Calculated properties

Compound; Space group; Case; Theory; Result
MoW2Si6; C222, No. 21; -; DFT (PBEsol); longest distance from Mo to its first shell of neighbours 2.673 Å
NbMo; Cmmm; -; r2SCAN meta-GGA; longest distance from Mo to its first shell of neighbours 2.807 Å
TaMoAs3; C2/m, No. 12; -0.5% strain applied along the [100] axis; DFT (PBE); "longest distance from Mo to its first shell of neighbours 2.627 Å; mean transverse strain 0.154 %"
W3MoS8; Imm2, No. 44; (001) in-plane biaxial strain of -1.6%; PBE+D3(BJ); "longest distance from Mo to its first shell of neighbours 2.409 Å; strain normal to the (001) plane 0.429 %"
MoO3; Cmcm, No. 63; (010) in-plane biaxial strain of +2%; rev-vdW-DF2; "longest distance from Mo to its first shell of neighbours 1.679 Å; strain normal to the (010) plane -2.483 %"
MoW; Ama2, No. 40; (010) in-plane biaxial strain of +2.4%; DFT (PBEsol); "longest distance from Mo to its first shell of neighbours 3.144 Å; strain normal to the (010) plane -2.174 %"
ReMoS3Se; Pmm2, No. 25; -; rev-vdW-DF2; longest distance from Mo to its first shell of neighbours 2.544 Å
Mo4SSe7; Pm, No. 6; -2% strain applied along the [100] axis; r2SCAN+D3(BJ); "longest distance from Mo to its first shell of neighbours 2.530 Å; mean transverse strain 0.412 %"
TaMoGeSi3; Amm2; +1.5% biaxial strain in the (001) plane; DFT (PBEsol); "longest distance from Mo to its first shell of neighbours 2.690 Å; strain normal to the (001) plane -0.593 %"
MoReO6; Cmmm, No. 65; (100) in-plane biaxial strain of -0.75%; DFT (PBE); "longest distance from Mo to its first shell of neighbours 1.919 Å; strain normal to the (100) plane 0.252 %"
Mo3ReS5Se3; Cm; +2.4% biaxial strain in the (100) plane; PBE+D3(BJ); "longest distance from Mo to its first shell of neighbours 2.575 Å; strain normal to the (100) plane -1.158 %"
Mo4Se5Te3; Pm; -1% biaxial strain in the (001) plane; PBE+D3(BJ); "longest distance from Mo to its first shell of neighbours 2.706 Å; strain normal to the (001) plane 0.480 %"
Ti2TaMo3; Cmmm; -1% biaxial strain in the (001) plane; DFT (PBEsol); "longest distance from Mo to its first shell of neighbours 3.197 Å; strain normal to the (001) plane 1.094 %"
MoWSe2Te2; Cm, No. 8; +1.2% strain applied along the [010] axis; rev-vdW-DF2; "longest distance from Mo to its first shell of neighbours 2.734 Å; mean transverse strain -0.259 %"
Ta2NbMoSe8; Imm2; +2.4% biaxial strain in the (010) plane; PBE+D3(BJ); "longest distance from Mo to its first shell of neighbours 2.567 Å; strain normal to the (010) plane -0.852 %"
MoSeTe; P21/m; -0.8% biaxial strain in the (001) plane; PBE+D3(BJ); "longest distance from Mo to its first shell of neighbours 2.817 Å; strain normal to the (001) plane 1.180 %"